Calculated properties

BaLaYSnOS (Cmcm) by r2SCAN+rVV10 -> density ρ 5.81 g/cm3, energy relative to competing phases 233 meV atom⁻¹, cohesive energy 5.41 eV per atom, electronic DOS g(E_F) 0.40 per eV per atom